(10-10)-oriented VS surface (space group No. 194) by r²SCAN => surface formation energy 1.22 J m-2
Co2Pd3 (space group No. 213) by r²SCAN => formation energy 0.01 eV/atom
Mo2O3 (space group No. 127) by r²SCAN => calculated density 5.95 g cm⁻³, cohesive energy of the solid 5.72 eV/atom, density of states at the Fermi level 0.159 per eV per atom
Ca4Mg3H14 (space group No. 189) by r²SCAN => formation energy -0.50 eV/atom
ScMo2N3 (space group No. 194) by r²SCAN => magnetic moment 0.00 Bohr magnetons per atom
Y2Mg3P4 (space group No. 187) by r2SCAN+rVV10 => formation energy -1.12 eV/atom
(102)-oriented defect chalcopyrite HgGa2Se4 surface by r2SCAN+rVV10 => surface formation energy 0.57 J m-2
MnFeF5 (space group No. 15) by r2SCAN+U => calculated density 3.71 g cm⁻³, energy above the convex hull of competing phases 17 meV/atom